DFT results

| Compound | Case | Method | Remark | Stable charge q for EF at the VBM of orthorhombic Hf0.5Zr0.5O2 [e] | Stable charge state with the Fermi level at the CBM of orthorhombic Hf0.5Zr0.5O2 [e] |
|---|---|---|---|---|---|
| complex of one oxygen vacancy and 2 hydrogen atoms near the interface of orthorhombic-phase Hf0.5Zr0.5O2(100) on amorphous Al2O3 | 0.0 Å into the amorphous Al2O3 from interface 1 | DFT (r2SCAN) | one site in one model; shallow levels aren't counted; the passivant doesn't stay bonded at the defect; a nearby site is lower; a lower state of another sort isn't counted; its depth differs with its charge | 4 | 0.00 |